Calculations on the Al 2p3/2 level in monoclinic AlNbO₄ with HSE06 yield a binding energy relative to the valence band maximum of 70.55 eV. With r2SCAN+U, we obtain for CuInCr₄Se₈ (space group F4̄3m) (remark: without LO-TO splitting) a highest phonon wavenumber at q = 0 (without LO–TO splitting) of 292 1/cm.